rev-vdW-DF2 predicts that Rh(acac)3 adsorbed on Rh(211) precovered with 0.6 CH3 per nm² (1.78 nm² cell, acac: acetylacetonate) has a shortest bond from adsorbate C to surface Rh of 2.15 Å, a shortest bond from adsorbate O to surface Rh of 2.08 Å, a longest C-C bond length within the adsorbate of 1.51 Å, a longest Rh-O bond length within the adsorbate of 2.03 Å and a longest C-O bond length within the adsorbate of 1.38 Å.